{"formula": "V₂TiMoS₈", "sg": "Pmm2, no. 25", "xc": "r2SCAN+D3(BJ)", "density of electronic states g(E) within roughly 0.4 eV on either side of the Fermi level [states/eV per atom]": 0.371, "spin polarization near the Fermi level [%]": 21.13, "maximum atom-resolved spin moment [Bohr magnetons]": 0.883}
{"formula": "In₄PNSb₂", "sg": "Amm2, no. 38", "xc": "PET-OMat-S (machine-learned potential)", "minimum optical phonon frequency ω_min at the Γ point (imaginary modes negative) [cm-1]": 35.60}
{"formula": "Cs₂SI₄Br₂", "sg": "I4/mmm, no. 139", "xc": "r2SCAN+D3(BJ)-ATM", "remark": "doubtful", "directionally averaged hole effective mass (harmonic mean) [mₑ]": 0.741}
{"formula": "Nb₄B₂SnS", "sg": "P6̄m2, no. 187", "xc": "LDA", "volume [Å^3/atom]": 14.7}
{"formula": "TiAuGa₂", "sg": "P4/mmm, no. 123", "case": "constrained to the TiAuAl₂ lattice", "xc": "GGA-PBEsol", "density of electronic states g(E) within roughly 0.2 eV on either side of the Fermi level [states/eV per atom]": 0.465, "average band velocity magnitude at E_F [10⁵ m/s]": 5.028}
{"formula": "CrMn₂Ga", "sg": "Fm3̄m, no. 225", "xc": "GGA-PBEsol", "remark": "doubtful", "magnetization M [μB per atom]": 0.26}
{"formula": "Rb2AuBr3Cl", "sg": "Amm2", "xc": "HSE06", "minimum optical phonon frequency ω_min at the Γ point (imaginary modes negative) [cm-1]": 47.56}
{"formula": "Ca₂Zn₄S₅Se", "sg": "P3m1, no. 156", "xc": "evGW0@r2SCAN", "calculated E_g [eV]": 2.93}
{"formula": "ordered Ga₀.₂Al₀.₈N", "sg": "Imm2, no. 44", "xc": "r²SCAN", "lattice parameter a [Å]": 3.109, "unit-cell parameter b [Å]": 15.54, "c-axis lattice parameter [Å]": 4.393, "crystallographic density D_x [g/cc]": 3.875, "average nearest-neighbor distance ⟨d_NN⟩ [Å]": 1.894}
{"formula": "NbSn₃Se₈", "sg": "P2/m, no. 10", "xc": "rVV10", "bulk modulus B_0 [GPa]": 35}
{"formula": "Sr₂SeH₂", "sg": "I4/mmm, no. 139", "case": "strained +2.25% in shear between [110] and [001]", "xc": "r²SCAN", "average nearest-neighbor distance ⟨d_NN⟩ [Å]": 2.611, "smallest first-neighbour distance of selenium [Å]": 3.269, "longest Se bond length in the first coordination shell [Å]": 3.376}
{"formula": "YScGe₂O₇", "sg": "C2, no. 5", "case": "-2.4% equibiaxial strain in (001), other strain components zero", "xc": "MACE-MPA-0 (machine-learned potential)", "E_strain [meV per atom]": 15.24, "mean in-plane stress (negative in compression) [GPa]": -7.880}
{"formula": "Al8N5P3", "sg": "P3m1", "case": "on the lattice of Ga8N5P3", "xc": "r²SCAN", "calculated E_g [eV]": 0.00}
{"formula": "CeIrGa3", "sg": "Fmm2", "xc": "HSE06", "calculated E_g [eV]": 0.00}
{"formula": "SrPt₂Hg₃", "sg": "P6/mmm, no. 191", "case": "strained +1.12% in shear between [0001] and [112̄0]", "xc": "HSE06", "minimum optical phonon frequency ω_min at the Γ point (imaginary modes negative) [cm-1]": 28.64}
{"formula": "Sr₃InO", "sg": "Pm3̄m, no. 221", "case": "(001) plane strained biaxially by -2%", "xc": "AM05", "density of electronic states g(E) within roughly 0.2 eV on either side of the Fermi level [states/eV per atom]": 0.895, "mean in-plane stress (negative in compression) [GPa]": -1.043}